First-principles data

* LiAgH2F4 (space group P2/m): vdW-DF2 mixing enthalpy with respect to R-3m AgHF2 and R-3m LiHF2 16.16 meV atom⁻¹